Crystal, System, Theory, Remark, Result
gas-phase SiH4 activation by IrCl3 through oxidative addition to yield IrH(SiH3)Cl3, -, r2SCAN-D4//ωB97X-D3(BJ), the same calculation in ωB97M-V missed its lab check on activation energies; spin-contaminated; a lower saddle may exist; strong spin-orbit coupling is left out, relative enthalpy ΔH of the singlet TS in step 1 of 2 at 298 K (separated reactants as zero) 20.0 kJ/mol
elementary step *WF → *W + *F on W(110), -, rev-vdW-DF2, -, "transition-state W–F bond length for the bond being broken 3.23 angstrom; magnitude of the imaginary frequency at the transition state in the rigid-slab approximation 19 cm^-1; q_ads(TS), net Bader charge -0.79 e; zero-point vibrational energy correction to the forward reaction barrier -0.02 eV"
CsCl-type IrAl(110) under a thin melt-quenched Si3N4 layer, "layer of 47 atoms per nm², mean of 2 samples, 101 Å² surface cell", PBEsol + Boltzmann transport, the same calculation in r2SCAN missed its lab check on pure metals; a learned potential made the layer; a wider cell would probably scatter more, "1 - p (0 for a specular surface) 0.486; Δρ·d per surface, thick-film limit, averaged over current directions 19.83 μΩ cm nm; dρ/d(1/t) per surface in the thick-film limit, J ∥ [001] 14.82 μΩ cm nm; dρ/d(1/t) per surface in the thick-film limit, J ∥ [1-10] 24.67 μΩ cm nm"
amorphous InGaZnO4 generated with a cooling rate of 270 K/ps, "Ga atom (neighbours O at 1.82, 1.86, 1.86 and 1.86 Å; nearest metal Zn at 2.97 Å; 4.38 Å from the defect) at an O vacancy (charge +1; the missing O was bonded to 2 In and 1 Zn; nearest metals Zn at 1.9 Å, In at 2.2 Å, In at 2.5 Å, Zn at 2.8 Å and Zn at 3.1 Å)", LAK on r2SCAN geometries, not checked against measurements; a learned potential made the glass; the isotropic part lacks core polarization; this form is never the stable one in HSE06, isotropic ⁶⁹Ga hyperfine interaction A_iso 37.4 MHz; smallest-magnitude principal value of the ⁶⁹Ga hyperfine tensor 34.7 MHz; principal ⁶⁹Ga hyperfine coupling constant of intermediate magnitude 35.3 MHz; largest-magnitude principal component of the gallium-69 hyperfine interaction 42.2 MHz